Calculated properties

- interstitial H near the interface of monoclinic HfO2(001) on amorphous SiO2, 3.2 Å into the amorphous SiO2 from interface 2, bonded to 1 O at charge +1, bonded to 1 Si at charge -1: DFT-HSE06 (remark: one site in one model; a metastable level; its depth differs with its charge; this method missed its lab check) (0/-1) charge transition level above the VBM of monoclinic HfO2 3.39 eV, (0/-1) CTL below the CBM of m-HfO2 2.29 eV, (0/-1) charge transition level above the VBM of amorphous SiO2 4.00 eV, E_c − E(0/-1), amorphous SiO2 3.47 eV